Formula	Space group	Method	Remark	Result
titanium dioxide-II	-	GGA-PBEsol	doubtful: two programs disagree under PBEsol	reflectance at 589 nm 26.13 %; imaginary refractive index (193 nm) 1.272
Ag2B	P63/mmc	PET-OMat-S (machine-learned potential)	-	c44 47.48 GPa; largest normal-mode wavenumber at the simulation cell's Brillouin-zone center 426.6 1/cm; ν (Hill average) 0.337; longitudinal sound speed in the polycrystalline material 4.101 km/s; transverse elastic wave velocity in the polycrystal 2.034 km/s; elastic Debye temperature θD 279.1 K